Compound	System	Method	Remark	Result
an extra La atom in amorphous TaN	relaxed from the largest voids, mean over sites	RPBE on r²SCAN geometries	the same calculation in r2SCAN missed its lab check; a learned potential made the glass; other atoms move most in some hops; some hops end in hardly any well; an estimate, as the glass settled further at some sites; single hops understate the barrier to diffusion	dissolution energy at the saddle point of the lowest-barrier hop, relative to bulk La 2.20 eV
Zn atom dissolved interstitially in amorphous Ni55W45	initial guess: largest voids, structure relaxed, mean across sites	RPBE on r²SCAN geometries	not checked against measurements; a learned potential made the glass; other atoms move most in some hops	dissolution energy at the saddle point of the lowest-barrier hop, relative to bulk Zn 1.92 eV
Ga atom dissolved interstitially in amorphous Ru46W28N26	initial guess: largest voids, structure relaxed, mean across sites	RPBE on r²SCAN geometries	the same calculation in r2SCAN missed its lab check; a learned potential made the glass; the glass settled further at some sites; an estimate, as the glass settled further at some sites; single hops understate the barrier to diffusion	dissolution energy at the saddle point of the lowest-barrier hop, relative to bulk Ga 1.34 eV
Ru atom dissolved interstitially in amorphous W2N	initial guess: largest voids, structure relaxed, mean across sites	PBEsol on r²SCAN geometries	the same calculation in r2SCAN missed its lab check; a learned potential made the glass; a lower path may be missing; an estimate, as the glass settled further at some sites; single hops understate the barrier to diffusion	dissolution energy at the saddle point of the lowest-barrier hop, relative to bulk Ru 2.12 eV
an extra Ga atom in amorphous TiB2	relaxed from the largest voids, mean over sites	r²SCAN	this method missed its lab check; a learned potential made the glass; other atoms move most in some hops; the glass settled further at some sites; an estimate, as the glass settled further at some sites; single hops understate the barrier to diffusion	dissolution energy at the saddle point of the lowest-barrier hop, relative to bulk Ga 2.23 eV
Si atom dissolved interstitially in amorphous Ru80P20	initial guess: largest voids, structure relaxed, mean across sites	RPBE on r²SCAN geometries	not checked against measurements; a learned potential made the glass; some hops end in hardly any well; other atoms move most in some hops	dissolution energy at the saddle point of the lowest-barrier hop, relative to bulk Si 0.18 eV
K atom dissolved interstitially in amorphous Ru70Ta30	initial guess: largest voids, structure relaxed, mean across sites	r²SCAN	not checked against measurements; a learned potential made the glass; other atoms move most in some hops	dissolution energy at the saddle point of the lowest-barrier hop, relative to bulk K 6.98 eV
Bi atom dissolved interstitially in amorphous Ru50Ti50	initial guess: largest voids, structure relaxed, mean across sites	RPBE on r²SCAN geometries	not checked against measurements; a learned potential made the glass; other atoms move most in some hops	dissolution energy at the saddle point of the lowest-barrier hop, relative to bulk Bi 2.12 eV